Calculated properties

Crystal; Space group; Case; Method; Remark; Mean outward displacement of first-shell atoms from the defect site [Å]; max. displacement of host atoms [Å]
cubic Mg3Gd; #225; neutral vacancy on the magnesium sublattice (next to 4 Gd and 4 Mg), 32-atom simulation cell; DFT-PBEsol; not the ground state; -0.170; 0.388
trigonal TaW2SnS8; #156; neutral tantalum on the tungsten site (site 2 of 2), 36-atom simulation cell; r²SCAN+rVV10; -; 0.029; 0.037
monoclinic Cs3RbHg2Sn2; #6; neutral vacancy on the tin sublattice (site 1 of 2), 32-atom simulation cell; DFT-PBEsol; -; -0.387; 0.408
monoclinic Hf2Mo4CN5; #5; neutral molybdenum on the hafnium site, 36-atom simulation cell; DFT (r2SCAN); -; -0.002; 0.151